Simulation summary

Q: What does SCAN+rVV10 give for Hf substituting for Zr in ZrTeSe4 (P2/m) (1 in 4)?
A: The median optical transition energy E$_{med}$ is 2.691 eV.

Q: What does GGA-PBEsol give for tetragonal Fr$_2$KNiF$_6$ (I4/mmm, #139)?
A: The theoretical maximum gap around the Fermi energy is 0.363 eV and the theoretical energy gap between occupied and unoccupied states is 0.248 eV.

Task: estimate the SevenNet-l3i5 (machine-learned potential) result for a tetragonal BaMgAg(100) slab (P4/nmm, #129) (d$_{slab}$ = 4.7 Å).
Answer: specific surface energy 0.34 J m⁻²

Task: estimate the LDA result for rhombohedral KNaLiLaI$_6$ (R3, #146).
Answer: volume 37.3 Å3/atom